Calculated properties

[DFT-HSE06] GaAlIn₄PAs₅ (space group Cm) (remark: doubtful: it includes the strain energy of another functional's geometry): E_mix (ref. In₄Ga₂PAs₅ and In₄Al₂PAs₅, both Cm) = 0.335 meV atom⁻¹